{"compound": "AgZnZr", "space_group": "#129", "method": "DFT-PBEsol", "bulk elastic modulus [GPa]": 110}